First-principles data

- uncovered (0001) face of ruthenium, surface Ru atom (bonded to H and 9 Ru, and to Si of the adsorbate; 0.1 Å above the adsorbate-free surface's top heavy atom; one of 4 alike) beside reacted Si2H6 (split into H2Si2 (on Ru) and 4 × H (on Ru)), surface concentration Γ = 0.99 nm⁻²: r²SCAN on r²SCAN+rVV10 geometries (remark: other products may be lower) Bader charge of Ru (ground state) -0.17 e, Bader charge of Ru (with the core hole, counting its charge) -0.45 e, range of the initial-state Ru 3d5/2 shifts over the like atoms (highest less lowest) 0.09 eV